Simulation summary

Calculations on the H interstitial (H_i) in La3CuGeSe7 in No. 173 with r2SCAN+rVV10 with HSE06 band edges (remark: further charges may be stable) yield a transition level ε(1+/1-) measured from the VBM of 1.04 eV and a transition level ε(1+/1-) measured down from the CBM of 1.10 eV.
Calculations on Li on Zn's site in Zn3SeS2 in Cc (site 4a at 0.02 0.24 0.5) with r2SCAN with HSE06 band edges yield a transition level ε(0/1-) measured from the VBM of 0.10 eV and a transition level ε(0/1-) measured down from the CBM of 2.89 eV.
With HSE06, we obtain for vanadium on the Cd site in Cd4BeS5 in No. 82 a transition level ε(1+/0) measured from the VBM of 1.68 eV and a transition level ε(1+/0) measured down from the CBM of 0.91 eV.
Calculations on Cd on Se's site in MgCdSe2 in P3m1 (site 1a at 0 0 0.63) with DD-RSH-CAM yield a transition level ε(2+/1+) measured from the VBM of 2.28 eV, a transition level ε(2+/1+) measured down from the CBM of 0.81 eV, a transition level ε(1+/0) measured from the VBM of 2.37 eV and a transition level ε(1+/0) measured down from the CBM of 0.72 eV.
With r2SCAN with HSE06 band edges, we obtain for the Mg interstitial (Mg_i) in m-HfO2 (remark: further charges may be stable) a transition level ε(2+/1+) measured from the VBM of 4.82 eV and a transition level ε(2+/1+) measured down from the CBM of 0.87 eV.
Calculations on a native O interstitial (O_i) in Y3ScO6 in No. 206 with HSE06 (remark: further charges may be stable) yield a transition level ε(0/2-) measured from the VBM of 2.06 eV and a transition level ε(0/2-) measured down from the CBM of 3.31 eV.
With r2SCAN+rVV10 with HSE06 band edges, we obtain for Ge on the Sb site (GeSb) in BaSb2F12 in No. 2 (remark: further charges may be stable) a transition level ε(0/1-) measured from the VBM of 3.99 eV and a transition level ε(0/1-) measured down from the CBM of 3.39 eV.
Calculations on Cr on the Al site (CrAl) in topaz-type Al2GeO4F2 with DD-RSH-CAM yield a transition level ε(3+/1+) measured from the VBM of 0.22 eV, a transition level ε(3+/1+) measured down from the CBM of 8.91 eV, a transition level ε(1+/0) measured from the VBM of 1.87 eV, a transition level ε(1+/0) measured down from the CBM of 7.26 eV, a transition level ε(0/1-) measured from the VBM of 7.48 eV and a transition level ε(0/1-) measured down from the CBM of 1.65 eV.
With r2SCAN+rVV10 with HSE06 band edges, we obtain for Sm on the Cd site (SmCd) in Cd2ZnSe3 in No. 44 (remark: 4f levels left out) a transition level ε(1+/0) measured from the VBM of 1.69 eV and a transition level ε(1+/0) measured down from the CBM of 0.02 eV.
Calculations on K on Ba's site in Ba3As2P4O16 in C2/c (site 8f at 0.21 0.07 0.77) with DD-RSH-CAM (remark: further charges may be stable) yield a transition level ε(0/1-) measured from the VBM of 2.03 eV and a transition level ε(0/1-) measured down from the CBM of 6.36 eV.
Calculations on interstitial O in LiTa3O8 in C2/c with HSE06 yield a transition level ε(4+/3+) measured from the VBM of 0.14 eV, a transition level ε(4+/3+) measured down from the CBM of 4.84 eV, a transition level ε(3+/2+) measured from the VBM of 0.66 eV, a transition level ε(3+/2+) measured down from the CBM of 4.32 eV, a transition level ε(2+/1+) measured from the VBM of 1.42 eV and a transition level ε(2+/1+) measured down from the CBM of 3.56 eV.
Calculations on a Zn-on-vanadium antisite defect (Zn_V) in brannerite-type ZnV2O6 in No. 12 with r2SCAN with HSE06 band edges yield a transition level ε(2-/3-) measured from the VBM of 2.15 eV and a transition level ε(2-/3-) measured down from the CBM of 1.67 eV.
Calculations on In on Si's site next to interstitial O in diamond cubic Si in Fd-3m with HSE06 yield a transition level ε(1+/0) measured from the VBM of 0.11 eV, a transition level ε(1+/0) measured down from the CBM of 1.03 eV, a transition level ε(0/1-) measured from the VBM of 0.35 eV and a transition level ε(0/1-) measured down from the CBM of 0.80 eV.
With HSE06, we obtain for a N vacancy defect (VN) in Li8N2Te in No. 109 a transition level ε(3+/2+) measured from the VBM of 0.08 eV, a transition level ε(3+/2+) measured down from the CBM of 3.31 eV, a transition level ε(2+/1+) measured from the VBM of 0.85 eV, a transition level ε(2+/1+) measured down from the CBM of 2.53 eV, a transition level ε(1+/0) measured from the VBM of 2.90 eV and a transition level ε(1+/0) measured down from the CBM of 0.49 eV.
Calculations on interstitial H in Cu2CdGeSe2S2 in Fmm2 with r2SCAN with HSE06 band edges yield a transition level ε(1+/1-) measured from the VBM of 1.03 eV and a transition level ε(1+/1-) measured down from the CBM of 0.18 eV.
With r2SCAN+rVV10 with HSE06 band edges, we obtain for Li on Mg's site in MgIn2SnAs4 in I-42m a transition level ε(0/1-) measured from the VBM of 0.03 eV and a transition level ε(0/1-) measured down from the CBM of 0.89 eV.
Calculations on a native Bi interstitial (Bi_i) in dreyerite (BiVO4) with HSE06 yield a transition level ε(3+/2+) measured from the VBM of 2.81 eV and a transition level ε(3+/2+) measured down from the CBM of 0.93 eV.
Calculations on Li on the Mg site (LiMg) in normal spinel Mg2TiO4 with HSE06 (remark: further charges may be stable) yield a transition level ε(0/1-) measured from the VBM of 0.93 eV and a transition level ε(0/1-) measured down from the CBM of 5.37 eV.
Calculations on La on the Ca site (LaCa) in Ca4GeP4 in No. 137 with HSE06 (remark: further charges may be stable) yield a transition level ε(1+/0) measured from the VBM of 0.78 eV and a transition level ε(1+/0) measured down from the CBM of 0.03 eV.
Calculations on La on the Sr site (LaSr) in Sr2ZrO4 in No. 55 with r2SCAN with HSE06 band edges (remark: further charges may be stable) yield a transition level ε(1+/0) measured from the VBM of 4.60 eV and a transition level ε(1+/0) measured down from the CBM of 0.51 eV.
Calculations on Cl on S's site in BS2 in P21/c (site 4e at 0.24 0.03 0.27) with HSE06 yield a transition level ε(1+/0) measured from the VBM of 1.04 eV, a transition level ε(1+/0) measured down from the CBM of 2.23 eV, a transition level ε(0/1-) measured from the VBM of 1.66 eV and a transition level ε(0/1-) measured down from the CBM of 1.61 eV.
With DD-RSH-CAM, we obtain for Al on the Zn site (AlZn) in MgZn7Se8 in No. 216 (site 24g at 0 0.25 0.25) a transition level ε(1+/0) measured from the VBM of 3.14 eV and a transition level ε(1+/0) measured down from the CBM of 0.02 eV.
Calculations on a H vacancy defect (VH) in C6H11N3 in No. 15 (site 8f at 0.25 0.42 0.23) with HSE06 yield a transition level ε(1+/0) measured from the VBM of 2.25 eV, a transition level ε(1+/0) measured down from the CBM of 3.12 eV, a transition level ε(0/1-) measured from the VBM of 4.35 eV and a transition level ε(0/1-) measured down from the CBM of 1.02 eV.
Calculations on a S vacancy defect (VS) in Zn4BeS5 in No. 119 (site 2c at 0 0.5 0.25) with HSE06 yield a transition level ε(2+/0) measured from the VBM of 1.47 eV, a transition level ε(2+/0) measured down from the CBM of 2.28 eV, a transition level ε(0/1-) measured from the VBM of 3.00 eV, a transition level ε(0/1-) measured down from the CBM of 0.75 eV, a transition level ε(1-/2-) measured from the VBM of 3.15 eV and a transition level ε(1-/2-) measured down from the CBM of 0.60 eV.